With r2SCAN+rVV10//rev-vdW-DF2, we obtain for SiCl2F2 adsorbed on Si-terminated PtSi(011) (axes b < a < c) (remark: the same calculation in rev-vdW-DF2 missed its lab check) a ΔE_ads (negative for stable adsorption) of -0.38 eV and an E_f (vs. HF(g), SiH4(g), HCl(g), H2(g)) of -4.80 eV.